Bi2Sb2Te3 (R-3m), (11-20) surface, 4.4 Å film
functional: DFT (r2SCAN)
work function Φ: 4.26 eV

(11-20) NiAs-type ScTe surface, 18.2 Å thick film
functional: hybrid DFT (HSE06)
work function Φ: 3.30 eV

(010) orthorhombic NbW2TiO8 surface (Imm2), 3.4 Å thick film
functional: DFT-PBEsol
work function Φ: 5.21 eV

(11-20) rhombohedral Cr2Ti2CN3 surface (R-3m), 7.4 Å thick film
functional: hybrid DFT (HSE06)
remark: doubtful
work function Φ: 3.88 eV

(110) tetragonal GaRu4Y5 surface (P4/mmm), 9.6 Å thick film
functional: hybrid DFT (HSE06)
work function Φ: 3.49 eV

CaZnP (C2/m), (110) surface, 11.2 Å film
functional: HSEsol
remark: doubtful
work function Φ: 3.76 eV

(100) tetragonal NiIr4 surface (I4/m), 14.9 Å thick film
functional: vdW-DF-cx
work function Φ: 5.18 eV

(11-20) hexagonal Hf4C2AsS surface (P-6m2), 8.4 Å thick film
functional: BEEF-vdW
work function Φ: 3.91 eV

PtSr2Ba3, (100) film, approximately 9 Å thick, indexed in the unit cell of the ordered structure
functional: DFT-PBEsol
work function Φ: 2.51 eV

ScRu4Sn6 (I-42m), (001) surface, 9.8 Å film
functional: DFT (LDA)
work function Φ: 4.71 eV

TaW2Mo (P4mm), (110) surface, 9.0 Å film
functional: SG4
work function Φ: 4.64 eV

(100) tetragonal CoSmSb2 surface (P4/nmm), 4.3 Å thick film
functional: DFT (r2SCAN)
remark: doubtful
work function Φ: 4.01 eV

V7Co6 (R-3m), (10-11) surface, 8.0 Å film
functional: vdW-DF2
work function Φ: 4.74 eV

(001) tetragonal NiTa surface (P4/nmm), 17.3 Å thick film
functional: hybrid DFT (HSE06)
work function Φ: 4.64 eV

(101) tetragonal NaPoSe2 surface (I41/amd), 10.7 Å thick film
functional: DFT (r2SCAN)
work function Φ: 3.96 eV

(10-10) hexagonal Sn2Al3CoSc3 surface (P-62m), 6.0 Å thick film
functional: DFT (LDA)
work function Φ: 4.18 eV